Calculated properties

r2SCAN+SOC run on Zr8CN7 (space group P4/mmm), neutral N vacancy (site 3 of 4), 32-atom cell, from the pure elements (remark: doubtful: it includes the strain energy of another functional's geometry) finished: defect formation energy = 3.7 eV
PBEsol run on Al8 Cu2 Ir1 Ru1 (space group No. 21), neutral Cu monovacancy (VCu) (next to 8 Al and 2 Ru), pure-element reservoirs, 36-atom supercell finished: defect formation energy = 1.2 eV
r2SCAN+SOC run on Rh8 Sb2 Zr1 (space group No. 71), neutral interstitial H (H_i), pure-element reservoirs, 33-atom supercell finished: defect formation energy = -0.4 eV
PET-MAD-S 1.6 (machine-learned potential) run on CaYPd8B2 (space group P-31m), neutral B vacancy, 36-atom cell, from the pure elements finished: defect formation energy = 0.7 eV
PBEsol run on In4Al3PAs6 (space group R3m), neutral As vacancy (site 4 of 6), 42-atom cell, from the pure elements (remark: doubtful: it relaxed to a cell whose proportions differ from the given one's by over 8%) finished: defect formation energy = 2.0 eV
r2SCAN run on ordered KTa0.75Nb0.25O3 (space group No. 229), neutral O self-interstitial (O_i), pure-element reservoirs, 40-atom supercell finished: defect formation energy = 2.0 eV
rVV10 run on As1 Sb3 Te3 (space group No. 12), neutral Te monovacancy (VTe) (site 2 of 3), pure-element reservoirs, 42-atom supercell finished: defect formation energy = 1.4 eV
SOGGA run on ordered Ba0.5Sr0.5Te (space group No. 160), neutral Te monovacancy (VTe) (site 2 of 2), pure-element reservoirs, 28-atom supercell (remark: doubtful: it includes the strain energy of another functional's geometry) finished: defect formation energy = 3.8 eV
HSE06 run on HfV3Al2C2 (space group P3m1), neutral C vacancy (next to 3 Hf and 3 V), 32-atom cell, from the pure elements (remark: doubtful: it includes the strain energy of another functional's geometry) finished: defect formation energy = 3.0 eV
r2SCAN+D3(BJ)-ATM run on ScAlN2 (space group P4mm), neutral Al-on-Sc antisite (site 1 of 3), 48-atom cell, from the pure elements finished: defect formation energy = 1.2 eV
SOGGA run on C1 N1 O2 Y4 (space group No. 139), neutral N self-interstitial (N_i), pure-element reservoirs, 32-atom supercell (remark: doubtful: it includes the strain energy of another functional's geometry) finished: defect formation energy = -0.3 eV
r2SCAN+rVV10 run on Co2 Ga4 Zr3 (space group No. 174), neutral Co-on-Ga antisite defect (CoGa) (9-fold site), pure-element reservoirs, 27-atom supercell (remark: doubtful: it includes the strain energy of another functional's geometry) finished: defect formation energy = 1.3 eV